{"compound": "Li6ZnO4", "space_group": "P42/nmc", "method": "HSE06 hybrid DFT", "calculated least direct gap [eV]": 5.46}
{"compound": "monoclinic SrBiFeTiO6", "space_group": "Pc, #7", "method": "r2SCAN+U", "density [g/cm³]": 6.73, "energy above competing phases [meV/atom]": 20}
{"compound": "monoclinic TiV5", "space_group": "C2/m, #12", "method": "DFT (PBEsol)", "energy of formation [eV/atom]": 0.0}
{"compound": "tetragonal Cs3MnH5", "space_group": "I4/mcm, #140", "method": "r2SCAN meta-GGA", "swelling with the H, against the emptied crystal [%]": -27.8, "mean binding energy of the H [eV]": 0.87, "energy above rivals with all the H removed [meV per atom]": 508}
{"compound": "trigonal Zn4MnS5", "space_group": "P3m1, #156", "method": "r2SCAN meta-GGA", "largest atomic moment [μB]": 4.10, "magnetisation [T]": 0.00, "lead of parallel spins over the best other order [meV per magnetic atom]": -137}
{"compound": "(114)-oriented orthorhombic HfTa2B4 surface", "space_group": "Immm, #71", "method": "r2SCAN meta-GGA", "surface energy [J/m2]": 3.4}
{"compound": "Al5TaN6", "space_group": "C2/m", "method": "r2SCAN meta-GGA", "volume [Å³/atom]": 9}
{"compound": "(001)-oriented anticotunnite Na2S surface", "method": "r2SCAN+rVV10", "surface energy [J/m2]": 0.5}
{"compound": "monoclinic Sr5Ga6O14", "space_group": "P2_1/c, #14", "method": "G0W0 with the Bethe-Salpeter equation (from r2SCAN)", "calculated optical gap by G0W0 and the Bethe-Salpeter equation [eV]": 5.09, "energy of the lowest direct exciton by G0W0 and the Bethe-Salpeter equation [eV]": 5.11, "calculated binding energy of the exciton that the optical gap counts [eV]": 0.53}
{"compound": "tetragonal TiTaC2", "space_group": "P4/mmm, #123", "method": "derived from r2SCAN and from the RPA on formation and cohesion (on r2SCAN's orbitals)", "excess of the RPA's formation energy over the functional's [eV per atom]": 0.014}
{"compound": "ZrTi2Ni", "space_group": "Cmcm", "system": "(110) surface, no spin", "method": "r2SCAN meta-GGA", "surface energy [J/m2]": 2.3}
{"compound": "trigonal AlSiCN", "space_group": "P3m1, #156", "method": "r2SCAN meta-GGA", "shear modulus [GPa]": 157, "Young's modulus [GPa]": 380}
{"compound": "rock-salt ScS", "space_group": "Fm-3m, #225", "method": "r2SCAN, harmonic", "lowest optical phonon at Γ (negative if imaginary) by r2SCAN [cm⁻¹]": 315, "highest phonon at Γ without the LO shift by r2SCAN [cm⁻¹]": 315, "lowest phonon among the waves that double the cell (negative if imaginary) by r2SCAN [cm⁻¹]": 64, "most imaginary phonon (negative, or 0 if there is none) by r2SCAN [cm⁻¹]": 0, "top of the phonon spectrum by r2SCAN [cm⁻¹]": 332, "mean phonon frequency by r2SCAN [cm⁻¹]": 222}
{"compound": "monoclinic CaTb3Mn4O12", "space_group": "Pm, #6", "method": "r2SCAN meta-GGA", "energy of formation [eV/atom]": -3.0}
{"compound": "Zr2NiAl3", "space_group": "R-3m", "system": "(11-23) surface, no spin", "method": "DFT (PBEsol)", "work function [eV]": 4.0}
{"compound": "thortveitite-type Ca2As2O7", "space_group": "C2/m, #12", "method": "r2SCAN meta-GGA", "shear modulus [GPa]": 39, "Young's modulus [GPa]": 102}
{"compound": "orthorhombic Ca2AlVO5", "space_group": "Ima2, #46", "method": "r2SCAN meta-GGA", "volume [Å³/atom]": 12}
{"compound": "rock-salt SrPo", "method": "derived from the RPA on a second structure type (on r2SCAN's orbitals)", "absolute RPA energy difference from the zinc-blende form [meV per atom]": 356}
{"compound": "orthorhombic LuMnO3", "method": "r2SCAN+U", "bulk modulus [GPa]": 182}
{"compound": "cubic LiMgAl2", "space_group": "F-43m, #216", "method": "r2SCAN meta-GGA", "net moment [μB/atom]": 0.0}
{"compound": "cubic Ca3SbP", "space_group": "Pm-3m, #221", "method": "r2SCAN+rVV10", "volume [Å³/atom]": 31}
{"compound": "(112)-oriented orthorhombic TaW3 surface", "space_group": "Immm, #71", "method": "r2SCAN meta-GGA", "surface energy [J/m2]": 3.4}
{"compound": "orthorhombic ScFeSi2", "space_group": "Cmce, #64", "method": "r2SCAN meta-GGA", "shear modulus [GPa]": 100, "Young's modulus [GPa]": 242}
{"compound": "orthorhombic Sr2Zn3Sn6", "space_group": "Cmcm, #63", "method": "r2SCAN meta-GGA", "net moment [μB/atom]": 0.0}